Within harmonic transition-state theory on RPBE//rev-vdW-DF2, the elementary step CHCCHCH(C)O* + * → CHCCH* + CCHO* on Mo(111) is found to have a log10(k$_1$/s⁻¹), forward step, T = 200 °C of 7.4, a log10(k$_1$/s⁻¹), forward step, T = 300 °C of 8.5, a log10(k$_1$/s⁻¹), forward step, T = 400 °C of 9.3 and a log10 of the reverse rate constant in s⁻¹ at 300 °C, per site at unit coverages of 0.8.
W on Al's site in wurtzite AlN (P63mc) (charge +3, atom: Al with 4 N at 1.86 to 2.02 Å, 3.2 Å from the defect) was studied in HSE06 ΔSCF on r²SCAN geometries (remark: such values missed their lab check, which had only other elements), where its binding-energy shift of the Al 2p photoemission peak from its position in the defect-free material equals 1.71 eV.
Within DFT (r2SCAN), an O atom (bonded to 2 In and 1 Ga at 1.91 to 2.15 Å) in amorphous In-Ga-Zn oxide (In:Ga:Zn = 5:1:3) (defect-free, quenched sample 3) (remark: such values missed their lab check; a learned potential made the glass) is found to have a C_Q(¹⁷O) of 5.32 MHz and a quadrupolar asymmetry parameter η$_Q$ of 0.29.
Within RPBE on r²SCAN+rVV10 geometries, one W atom on free-standing monolayer h-BN with a four-atom hole (one N and its three neighbours) whose 6 rim atoms each carry one H (remark: the same calculation in r2SCAN+rVV10 missed its lab check) is found to have a maximum binding energy over all sites, relative to the free atom (positive = bound) of -0.09 eV, a penetration transition-state energy vs. free atom of 1.27 eV, an energy at the most stable site relative to an adatom on the pristine sheet of -0.03 eV and a ΔE$_{TS}$ for passing through the sheet (ref. adatom on pristine sheet) of 1.15 eV.
Within DD-r²SCAN + one-dimensional multiphonon theory with HSE06 coupling, a vacancy of N next to a vacancy of Si in β-Si3N4 (P63/m) (on the N site with 3 Si neighbours at a mean 1.73 Å, net spin 2 μB at charge +1 and 1 μB at charge 0) (remark: the carrier changes its orbital on the way; from an extrapolated curve; such values missed their lab check badly, and real capture can be far faster) is found to have a σ$_p$(T = 300 K) for direct multiphonon capture of a hole at a defect of charge 0 of 1e-15 cm².
Within DFT-PBEsol, the (5 $\bar{1}$ 1)-oriented surface of NiAl (Pm$\bar{3}$m) (unreconstructed, vicinal to Al-ended (100), lowest-energy edge termination in PBEsol at midway chemical potentials, whose least coordinated atom is Al with 7 neighbours, with 1 fewer Al atom per period than the crystal and its terraces would have) (remark: not checked against measurements) is found to have a surface energy σ (chemical potentials midway between the pure elements' limits) of 2.24 J/m2.
O interstitial at the 1/3⟨11-20⟩{1-100} edge dislocation in Ti (P6$_3$/mmc) (Burgers vector b = 1/3⟨11-20⟩, dislocation line ∥ [0001], glide plane (1$\bar{1}$00), defect spacing along the line 9.2 Å) was studied in DFT-PBEsol, where its nearest-neighbor distance of O in the bulk equals 2.06 angstrom and its Lowdin charge of O, bulk equals -0.63 e.
Within transition-state theory on r²SCAN+rVV10, the reaction [C11H19O2]* + MoCl5 → Cl* + [C11H19O2]MoCl4 at a full inhibitor layer of 2,2,6,6-tetramethyl-3,5-heptanedione (enol) (bound by Hthd + OH* → C11H19O2* + H2O; 1.4 per nm²) on amorphous SiO2 with 4.1 OH per nm² (1.45 nm² cell, gas at 10 Pa) (remark: not checked against measurements; from a constrained structure, not a true saddle; one patch of a glass that a learned potential made; the final products' energy is unknown; the reference layer relaxed to a lower form; the slab has a lower form; with estimated vibrations) is found to have a log10(r$_{net}$ / s⁻¹) per site at 250 °C, competing reactions neglected of -33.4, a log10(r$_{net}$ / s⁻¹) per site at 400 °C, competing reactions neglected of -26.3 and a log10(r$_{net}$ / s⁻¹) per site at 550 °C, competing reactions neglected of -21.8.